Computed values

When dissociation of adsorbed SiHI3 into SiHI2* and I* on Si-terminated C54 TiSi2(111) is calculated with RPBE//rev-vdW-DF2 (remark: the reactant is unbound in this method, so this means little), the activation energy from the adsorbed reactant is 0.30 eV.

When Mo((CH3)3CN)(N(CH3)2)2 adsorbed on Mo/N-terminated β-Mo2N(001) is calculated with rev-vdW-DF2 (remark: this method missed its lab check), the E_f (vs. Mo(s), CH4(g), NH3(g), H2(g)) is 3.58 eV.

We ran optB88-vdW//r²SCAN+rVV10 on the reaction Ru(dmbd)(CO)3 → C9H9O3Ru* + H* (by C-H scission; Ru(dmbd)(CO)3 = tricarbonyl(2,3-dimethylbutadiene)ruthenium) at a full inhibitor layer of 3-hexyne (bound by hexyne → C6H9* + ½ H2; 3.2 per nm²), less one molecule per cell, on clean Ru(0001) (1.57 nm² cell) (remark: not checked against measurements; a product has no bond to the surface, and might desorb) and found that its reaction energy with the products still adsorbed, referenced to the separated reactants is 0.62 eV.

We ran PBEsol ΔSCF on r²SCAN geometries on substitutional Zr on the Si site neighboring a vacancy on the O sublattice in low quartz (silicon(IV) oxide) (charge 0, atom: Zr with 3 O at 1.92 to 1.94 Å, part of the defect) (remark: such values missed their lab check, which had only other elements) and found that its Zr 3d BE shift referenced to the zirconium-on-silicon defect with charge 0 is -0.16 eV.

When the reaction HfCp2Me2 → Hf(C5H5)2Me* + Me* (HfCp2Me2 = bis(cyclopentadienyl)dimethylhafnium) on amorphous Ta2O5 surface bearing 4.7 OH groups per nm² (1.27 nm² cell, gas at 10 Pa) is calculated with transition-state theory on ωB97M-V//r²SCAN+rVV10 (remark: r2SCAN+rVV10 missed its lab check on sticking probabilities; one patch of a glass that a learned potential made; the slab has a lower form; with estimated vibrations), the log10[k(250 °C)/s⁻¹] for the adsorbed precursor state reacting is 4.9.

When the reaction OSiO* → SiO* + O* on Ir(111) is calculated with rev-vdW-DF2 (remark: this method missed its lab check), the activation energy from the adsorbed reactant is 0.97 eV.

When substitutional F on the O site neighboring substitutional N on the O site in wurtzite zinc monoxide (charge +1, spin 1/2, about Cs symmetry, nucleus: N with 4 Zn at 1.91 to 2.04 Å, part of the defect and with the most spin) is calculated with DD-PBE0 on HSE06 geometries, the a_iso(¹⁴N) is 18.9 MHz, the ¹⁴N anisotropic hyperfine constant b (A∥ = a + 2b) is 31.3 MHz, the quadrupolar coupling constant C_Q for nitrogen-14 is 5.42 MHz and the ∫(ρ↑ − ρ↓) dV over the atom's Voronoi cell is 0.676 electrons.

We ran r²SCAN+rVV10//rev-vdW-DF2 on the surface reaction Ta(NH2)(a) → Ta(NH)(a) + H(a) on the N termination of ε-TaN(10-11) (remark: this method puts whole depositions too far uphill) and found that its energy of reaction with all species adsorbed separately is -1.00 eV.

We ran r²SCAN ΔSCF on r²SCAN+rVV10 geometries on an S atom (bonded to H and C, and to Hf of the surface) of intact adsorbed MeSH on amorphous HfO2 bearing 6.7 OH groups per square nanometer (coverage 0.84 per nm²) (remark: not checked against measurements; one small patch, and a learned potential made the glass) and found that its core-level S 2p3/2 binding-energy shift (relative to S bonded to H and C in gaseous MeSH) is -0.99 eV, its initial-state part of the S 2p3/2 shift (relative to S bonded to H and C in gaseous MeSH) is 0.69 eV and its final-state (screening) part of the S 2p3/2 shift (relative to S bonded to H and C in gaseous MeSH) is -1.68 eV.

When the gas-phase dissociative electron attachment e⁻ + CuCp(CO) → Cu(CO) + Cp⁻ is calculated with r²SCAN-D4//ωB97X-D3(BJ) (remark: not checked against measurements), the reaction threshold energy from thermochemistry at 0 K is 2.20 eV.

When the gas-phase ion-pair formation e⁻ + GeMeCl2 → GeMeCl⁺ + Cl⁻ + e⁻ is calculated with B2GP-PLYP-D3(BJ)//ωB97X-D3(BJ) (remark: not checked against measurements), the reaction threshold energy from thermochemistry at 0 K is 7.84 eV.

When substitutional Hf on the Ge site in rutile germanium(IV) oxide in P4_2/mnm, no. 136 (charge 0, atom: O with 2 Ge at 1.86 to 1.87 Å and 1 Hf at 2.03 Å, 2.0 Å from the defect) is calculated with r2SCAN meta-GGA, the ground-state q_Bader(O) is -1.31 e and the Δq_Bader(O) relative to the pristine bulk is -0.02 e.

We ran PBE0-D3(BJ)//ωB97X-D3(BJ) on dissociative ionization of gaseous MoO(OH) by electron impact to give MoO + OH⁺ + 2 e⁻ (remark: not checked against measurements) and found that its reaction threshold energy from thermochemistry at 0 K is 17.78 eV.

When rutile-type TiO2 with 2 substitutional Sr on the Ti sublattice and 2 vacancies on the O sublattice per 8-formula-unit cell (lowest arrangement found, stress-free, space group P1) is calculated with DD-PBE0 on r²SCAN+rVV10 geometries (remark: not checked against measurements; the rutile cell is probably only metastable; the rutile cell is partly reconstructed; functionals give different forms of the rutile cell), the theoretical E_gap is 5.05 eV.

We ran DFT-LDA on wurtzite AlN with Be on 8.33% of the cation sites and Sn on 8.33% of the cation sites (stress-free, one quasi-random Al40Be4Sn4N48 cell, single domain) (remark: the same calculation in r2SCAN+rVV10 missed its lab check) and found that its piezoelectric tensor component d33 is 6.9 pm/V, its piezoelectric tensor component d31 is -2.8 pm/V, its piezoelectric tensor component d15 is -3.4 pm/V and its clamped-film piezoelectric coefficient d33,f along c is 5.07 pm/V.

When an isolated system of one neutral carbon atom and one neutral lanthanum atom (lowest electronic state found, relative to the separate atoms) is calculated with scalar-relativistic r²SCAN (remark: not checked against measurements), the interatomic potential at 0.45 Å is 931.5 eV, the interatomic potential at 0.5 Å is 687.5 eV, the interatomic potential at 0.6 Å is 390.9 eV and the interatomic potential at 0.7 Å is 235.8 eV.

We ran PBE0-D3(BJ)//ωB97X-D3(BJ) on the gas-phase dissociative electron attachment e⁻ + styrene → Ph⁻ + C2H3 (remark: not checked against measurements) and found that its reaction threshold energy from thermochemistry at 0 K is 3.94 eV.

When wurtzite Al0.67Sc0.33N with Ca on 8.33% of the cation sites and O on 8.33% of the anion sites (stress-free, one quasi-random Al28Sc16Ca4N44O4 cell) is calculated with r²SCAN+rVV10, the mean Born effective charge of aluminum at right angles to the c axis is 2.64 e, the average Born effective charge of Al, ∥ c is 2.72 e, the mean Born effective charge of scandium at right angles to the c axis is 3.01 e, the average Born effective charge of Sc, ∥ c is 3.21 e, the mean Born effective charge of calcium at right angles to the c axis is 2.29 e and the average Born effective charge of Ca, ∥ c is 2.38 e.

We ran r2SCAN meta-GGA on an In atom (bonded to 6 O at 2.09 to 2.24 Å) in non-crystalline In–Ga–Zn oxide with [In]:[Ga]:[Zn] = 5:1:3 (defect-free, quenched sample 3) (remark: such values missed their lab check, which had only other elements; a learned potential made the glass) and found that its quadrupole coupling constant C_Q of ¹¹⁵In is 142 MHz and its asymmetry parameter of the nuclear quadrupole interaction is 0.49.

We ran PBEsol on rescaled r²SCAN geometries (VASP) on Al substituting for B at the (111) coherent twin boundary in boron monophosphide in F-43m, no. 216 (a rotation twin, charge 0, relative to its site in the bulk) (remark: not checked against measurements) and found that its site energy at 1.0 Å from the fault center toward the anion face (hexagonal stacking) is -0.091 eV and its site energy at 1.6 Å from the fault center toward the cation face (cubic stacking) is -0.103 eV.

We ran PBEsol on HSE06 geometries on substitutional O on the N site in boron nitride in F-43m, no. 216 (charge 0, spin 1/2, about Td symmetry, nucleus: N with 4 B at 1.56 Å, 2.92 Å from the atom with the most spin, mean of 24 alike) (remark: this charge is never the stable one; may not be the lowest state of this charge; not fully relaxed; the cell is far too small for this state) and found that its a_iso(¹⁴N) is 1.64 MHz, its ¹⁴N anisotropic hyperfine constant b (A∥ = a + 2b) is -0.02 MHz, its quadrupolar coupling constant C_Q for nitrogen-14 is 0.04 MHz and its ∫(ρ↑ − ρ↓) dV over the atom's Voronoi cell is 0.002 electrons.

We ran r²SCAN+rVV10 on rock-salt Zn0.67Mg0.33O doped with 16.7 at.% Be (cation basis) (stress-free, one quasi-random Zn24Mg16Be8O48 cell) and found that its mean atomic charge of Zn from Bader analysis is 1.32 e, its mean atomic charge of Mg from Bader analysis is 1.75 e, its mean atomic charge of Be from Bader analysis is 1.76 e and its mean atomic charge of O from Bader analysis is -1.54 e.

When a Ga atom (bonded to 4 O; 3.26 Å from the defect) at an O vacancy holding two H (charge +2; as one H on metal and a hydroxyl; the missing O was bonded to 3 In and 1 Zn; nearest metals In at 1.8 Å, Zn at 2.0 Å, In at 2.4 Å, In at 2.6 Å and Ga at 3.5 Å) in glassy InGaZnO4 is calculated with r2SCAN meta-GGA (remark: such values missed their lab check; a learned potential made the glass; includes a lasting rearrangement of the glass), the ⁷¹Ga NMR quadrupolar coupling parameter C_Q is 12.4 MHz and the asymmetry parameter of the nuclear quadrupole interaction is 0.27.

We ran scalar-relativistic r²SCAN on an isolated pair of neutral Ne and Se atoms (lowest electronic state found, positive if the Se end is positive) and found that its μ at 2.8 Å separation is -0.22 D and its μ at 3 Å separation is -0.13 D.